Simulation summary

| crystal | case | method | O–H bond distance in the adsorbate [Å] |
|---|---|---|---|
| adsorbed CH2CH2OH on Mo(110) with preadsorbed CO at 10.7 per nm² | 1.12 nm² cell | rev-vdW-DF2 | 0.98 |